Computed values

Q: What does r2SCAN+U give for NaAg<sub>2</sub>NiCl<sub>6</sub> (P1)?
A: The minimum nickel–chlorine bond distance d<sub>min</sub> is 2.40 angstrom, the minimum silver–chlorine bond distance d<sub>min</sub> is 2.52 angstrom and the minimum sodium–chlorine bond distance d<sub>min</sub> is 2.70 angstrom.

Task: estimate the r²SCAN result for Sr<sub>2</sub>Rh<sub>3</sub>IrAs<sub>4</sub> (P-4m2).
Answer: minimum rhodium–arsenic bond distance d<sub>min</sub> 2.46 angstrom, minimum iridium–arsenic bond distance d<sub>min</sub> 2.54 angstrom and minimum strontium–arsenic bond distance d<sub>min</sub> 3.26 angstrom

Task: estimate the r²SCAN result for Heusler Ni<sub>2</sub>NbSn.
Answer: minimum nickel–niobium bond distance d<sub>min</sub> 2.66 angstrom and minimum nickel–tin bond distance d<sub>min</sub> 2.66 angstrom

Task: estimate the r²SCAN result for La<sub>4</sub>Ga<sub>3</sub>Al (Pmm2).
Answer: minimum gallium–aluminum bond distance d<sub>min</sub> 2.62 angstrom, nearest-neighbour spacing d(Ga–Ga) 2.62 angstrom, minimum lanthanum–gallium bond distance d<sub>min</sub> 3.25 angstrom and minimum lanthanum–aluminum bond distance d<sub>min</sub> 3.29 angstrom

Q: What does r2SCAN+U give for Ni<sub>3</sub>FeSn<sub>2</sub>(PO<sub>4</sub>)<sub>6</sub> (R3)?
A: The minimum phosphorus–oxygen bond distance d<sub>min</sub> is 1.49 angstrom, the minimum iron–oxygen bond distance d<sub>min</sub> is 1.89 angstrom, the minimum nickel–oxygen bond distance d<sub>min</sub> is 1.94 angstrom and the minimum tin–oxygen bond distance d<sub>min</sub> is 2.08 angstrom.

Task: estimate the r2SCAN+U+rVV10 result for (NH<sub>4</sub>)<sub>2</sub>MnCl<sub>6</sub> (I4/m).
Answer: minimum nitrogen–hydrogen bond distance d<sub>min</sub> 1.03 angstrom and minimum manganese–chlorine bond distance d<sub>min</sub> 2.28 angstrom

Task: estimate the r²SCAN result for Li<sub>4</sub>GaSbO<sub>6</sub> (C2).
Answer: minimum antimony–oxygen bond distance d<sub>min</sub> 1.98 angstrom, minimum gallium–oxygen bond distance d<sub>min</sub> 1.99 angstrom and minimum lithium–oxygen bond distance d<sub>min</sub> 2.06 angstrom

Q: What does r2SCAN+rVV10 give for Rb<sub>2</sub>GeSe<sub>3</sub> (C2/m)?
A: The minimum germanium–selenium bond distance d<sub>min</sub> is 2.30 angstrom and the minimum rubidium–selenium bond distance d<sub>min</sub> is 3.35 angstrom.

Q: What does r²SCAN give for HfTa<sub>2</sub>Nb<sub>3</sub> (P4/mmm)?
A: The minimum tantalum–niobium bond distance d<sub>min</sub> is 2.82 angstrom and the minimum hafnium–niobium bond distance d<sub>min</sub> is 2.99 angstrom.

Task: estimate the r²SCAN result for calcium europium titanium nitride (CaEuTi2N4) (Pmm2, No. 25).
Answer: minimum titanium–nitrogen bond distance d<sub>min</sub> 1.85 angstrom, minimum calcium–nitrogen bond distance d<sub>min</sub> 2.41 angstrom and minimum europium–nitrogen bond distance d<sub>min</sub> 2.42 angstrom

Q: What does r2SCAN+rVV10 give for Cs<sub>3</sub>KI<sub>4</sub> (Cmmm)?
A: The minimum potassium–iodine bond distance d<sub>min</sub> is 3.62 angstrom and the minimum cesium–iodine bond distance d<sub>min</sub> is 3.76 angstrom.

Task: estimate the r²SCAN result for Ca<sub>2</sub>Ir<sub>4</sub>Ge<sub>3</sub>As (P-4m2).
Answer: minimum iridium–germanium bond distance d<sub>min</sub> 2.45 angstrom, minimum iridium–arsenic bond distance d<sub>min</sub> 2.46 angstrom and minimum calcium–germanium bond distance d<sub>min</sub> 3.24 angstrom

Q: What does r²SCAN give for BaSrCu<sub>4</sub> (Immm)?
A: The nearest-neighbour spacing d(Cu–Cu) is 2.48 angstrom, the minimum strontium–copper bond distance d<sub>min</sub> is 3.28 angstrom and the minimum barium–copper bond distance d<sub>min</sub> is 3.29 angstrom.

Task: estimate the r²SCAN result for Ca2Rh5InAs2 (P4/mbm).
Answer: minimum rhodium–arsenic bond distance d<sub>min</sub> 2.44 angstrom, minimum calcium–arsenic bond distance d<sub>min</sub> 2.80 angstrom and minimum rhodium–indium bond distance d<sub>min</sub> 2.84 angstrom

Task: estimate the r²SCAN result for La2CuAu3Al4 (P-4m2).
Answer: minimum gold–aluminum bond distance d<sub>min</sub> 2.55 angstrom, minimum copper–aluminum bond distance d<sub>min</sub> 2.55 angstrom and minimum lanthanum–aluminum bond distance d<sub>min</sub> 3.37 angstrom

Q: What does r²SCAN give for Ag<sub>6</sub>ZnGa<sub>8</sub> (R-3)?
A: The nearest-neighbour spacing d(Ga–Ga) is 2.63 angstrom, the minimum silver–gallium bond distance d<sub>min</sub> is 2.64 angstrom and the minimum silver–zinc bond distance d<sub>min</sub> is 2.79 angstrom.

Task: estimate the r²SCAN result for Mg<sub>5</sub>Ni<sub>6</sub>Ge (Immm).
Answer: minimum nickel–germanium bond distance d<sub>min</sub> 2.42 angstrom and minimum magnesium–nickel bond distance d<sub>min</sub> 2.54 angstrom

Task: estimate the r²SCAN result for RhZn<sub>2</sub> (I4<sub>1</sub>/amd).
Answer: nearest-neighbour spacing d(Zn–Zn) 2.53 angstrom and minimum rhodium–zinc bond distance d<sub>min</sub> 2.56 angstrom

Q: What does r²SCAN give for Hf<sub>2</sub>TiFe<sub>3</sub> (P4/mmm)?
A: The minimum titanium–iron bond distance d<sub>min</sub> is 2.61 angstrom and the minimum hafnium–iron bond distance d<sub>min</sub> is 2.69 angstrom.

Q: What does r2SCAN+rVV10 give for C<sub>7</sub>H<sub>8</sub>ClN<sub>3</sub>O<sub>4</sub> (Cc)?
A: The minimum hydrogen–nitrogen bond distance d<sub>min</sub> is 1.02 angstrom, the minimum hydrogen–oxygen bond distance d<sub>min</sub> is 1.06 angstrom, the minimum carbon–hydrogen bond distance d<sub>min</sub> is 1.08 angstrom, the minimum carbon–oxygen bond distance d<sub>min</sub> is 1.23 angstrom, the minimum oxygen–nitrogen bond distance d<sub>min</sub> is 1.23 angstrom and the minimum carbon–nitrogen bond distance d<sub>min</sub> is 1.33 angstrom.

Q: What does r2SCAN+rVV10 give for In<sub>2</sub>TaBr<sub>6</sub> (P-1)?
A: The minimum tantalum–bromine bond distance d<sub>min</sub> is 2.53 angstrom and the minimum indium–bromine bond distance d<sub>min</sub> is 3.17 angstrom.

Q: What does r²SCAN give for Y<sub>2</sub>Pt<sub>4</sub>Zn<sub>3</sub>Al (P-4m2)?
A: The minimum platinum–zinc bond distance d<sub>min</sub> is 2.46 angstrom, the minimum platinum–aluminum bond distance d<sub>min</sub> is 2.53 angstrom and the minimum yttrium–zinc bond distance d<sub>min</sub> is 3.10 angstrom.

Task: estimate the r²SCAN result for CsGaGeO<sub>4</sub> (P6<sub>3</sub>).
Answer: minimum germanium–oxygen bond distance d<sub>min</sub> 1.74 angstrom, minimum gallium–oxygen bond distance d<sub>min</sub> 1.83 angstrom and minimum cesium–oxygen bond distance d<sub>min</sub> 3.15 angstrom

Task: estimate the r²SCAN result for Sc<sub>2</sub>CuAg (P4/mmm).
Answer: minimum scandium–silver bond distance d<sub>min</sub> 2.89 angstrom and minimum scandium–copper bond distance d<sub>min</sub> 2.89 angstrom